Calculated properties

r2SCAN+rVV10 run on zinc-blende InP (space group F-43m), interstitial Pd finished: Bader charge of the Pd atom in charge state +1 = -0.19 e, Bader charge of the Pd atom in charge state 0 = -0.26 e
r2SCAN+rVV10 run on α-PdCl₂ (110), top Pd atom (originally bonded to 4 Cl) carrying 2 NH3, 1.55 nm² surface cell finished: atomic charge of Pd from Bader analysis = 0.75 e, sum of the Bader charges of the ligands = 0.49 e, Δz(Pd), outward positive = 1.17 Å, bond length from the Pd atom to its nearest bonded surface atom = 2.31 Å, residual coordination number of the Pd atom to the surface = 2
DFT (r2SCAN) run on 4H-SiC, Pdᵢ center finished: Bader charge of the Pd atom in charge state +2 = -0.54 e, Bader charge of the Pd atom in charge state +1 = -0.57 e, Bader charge of the Pd atom in charge state 0 = -0.70 e
r2SCAN+rVV10 run on zinc-blende InAs (space group F4̄3m), Pd_In center finished: Bader charge of the Pd atom in charge state 0 = -0.09 e